Simulation summary

DD-RSH-CAM with spin-orbit coupling run on LaRhS3 in Pnma finished: calculated excess of the least direct gap over the band gap by DD-RSH-CAM = 0.00 eV
DD-RSH-CAM with spin-orbit coupling run on ScGaO3 in P63cm finished: calculated excess of the least direct gap over the band gap by DD-RSH-CAM = 0.15 eV
DD-RSH-CAM with spin-orbit coupling run on LiSrSb in Pnma finished: calculated excess of the least direct gap over the band gap by DD-RSH-CAM = 0.00 eV
DD-RSH-CAM with spin-orbit coupling run on Al5As3Se3 in Pmm2 finished: calculated excess of the least direct gap over the band gap by DD-RSH-CAM = 0.00 eV